DFT results

- alpha-quartz O2Si, (V_O–H_i) defect complex, charge 0, spin 1/2, about C1 symmetry, nucleus: O with 2 Si at 1.61 Å, 3.85 Å from the atom with the most spin: HSE06 hybrid DFT (remark: this charge is never the stable one) ¹⁷O A_iso -2.07 MHz, ¹⁷O axial hyperfine parameter b with A∥ = a + 2b -0.77 MHz, nuclear quadrupole coupling constant of ¹⁷O -5.33 MHz, quadrupolar asymmetry parameter ηQ 0.24, Voronoi atomic spin population ρ 0.007 electrons, site-projected net spin of p character (PAW sphere) 0.002 electrons
- α-Al2O3, (N_O–V_O) defect complex, charge +2, spin 1/2, about C1 symmetry, nucleus: O with 4 Al at 1.87 to 1.96 Å, 2.57 Å from the atom with the most spin: HSE06 hybrid DFT ¹⁷O A_iso -8.95 MHz, ¹⁷O axial hyperfine parameter b with A∥ = a + 2b -5.40 MHz, nuclear quadrupole coupling constant of ¹⁷O 2.50 MHz, quadrupolar asymmetry parameter ηQ 0.58, Voronoi atomic spin population ρ 0.028 electrons, atomic s spin population ρs (PAW sphere) 0.001 electrons
- m-HfO2, B_i, charge 0, spin 1/2, about C1 symmetry, nucleus: O with 1 B at 1.48 Å and 3 Hf at 2.10 to 2.21 Å, 1.48 Å from the atom with the most spin: DD-PBE0 on HSE06 geometries (remark: this charge is never the stable one) ¹⁷O A_iso -10.7 MHz, ¹⁷O axial hyperfine parameter b with A∥ = a + 2b -6.60 MHz, nuclear quadrupole coupling constant of ¹⁷O -3.03 MHz, Voronoi atomic spin population ρ 0.052 electrons
- ordered Hf0.5Zr0.5O2 in Pc, monoclinic, (V_Hf–V_O) defect complex, polar orthorhombic phase, Hf and Zr in alternate (001) planes, charge -1, spin 1/2, on the O site with 2 Hf and 1 Zr at a mean 2.11 Å, about C1 symmetry, nucleus: O with 1 Hf at 2.09 Å and 2 Zr at 2.10 to 2.12 Å, 2.72 Å from the atom with the most spin: HSE06 hybrid DFT (remark: this charge is never the stable one) ¹⁷O A_iso -4.98 MHz, ¹⁷O axial hyperfine parameter b with A∥ = a + 2b -3.37 MHz, nuclear quadrupole coupling constant of ¹⁷O 1.31 MHz, quadrupolar asymmetry parameter ηQ 0.63, Voronoi atomic spin population ρ 0.018 electrons, atomic s spin population ρs (PAW sphere) 0.001 electrons